First-principles data

Compound, Symmetry, System, Theory, Remark, Result
NiCu4Sn, F-43m, on the lattice of AuCu4Sn, LDA, -, density of states within about 0.2 eV of the Fermi level 0.597 states/eV per atom
AlCdLa2, "P4/mmm, No. 123", -, GGA-PBEsol, -, calculated band gap 0.00 eV
Mg3ZnO4, Imm2, at 12 GPa, DSH, -, calculated smallest direct gap 6.636 eV
TlPN2, Fd-3m, on the lattice of CsPN2, HSE06, -, lowest optical phonon at the zone centre (negative if imaginary) -127.6 cm⁻¹
Ti6O, P-31m, +1% biaxial strain in the (11-20) plane, r²SCAN, -, lowest optical phonon at the zone centre (negative if imaginary) 150.4 cm⁻¹
AlGaInN3, "Pmm2, No. 25", -, GGA-PBEsol, doubtful, static dielectric constant 10.9
Zr6CuP2, P-62m, -, WC, -, density of states within about 0.2 eV of the Fermi level 0.970 states/eV per atom
Y3RuZn2, P4/mmm, -, HSE06, -, formation energy -0.45 eV per atom
Cd4STe3, "Pmn21, No. 31", -, HSE06, -, density 5.503 g/cm³; mean distance to the nearest neighbour 2.665 Å; lattice constant a 9.033 Å; lattice constant b 7.817 Å; lattice constant c 7.390 Å; mean distance from Te to its 4 nearest neighbours 2.839 Å
Ge2NP3, "P21, No. 4", -, r²SCAN, -, formation energy 0.18 eV per atom
BLaPt3, "P4mm, No. 99", -, GGA-PBEsol, -, bulk modulus 186 GPa
Ba3S6SrZn2, "Cm, No. 8", -, GGA-PBEsol, -, formation energy -1.55 eV per atom